N12 run on AgScGa (P63/mmc) finished: formation energy from the elements = -0.37 eV/atom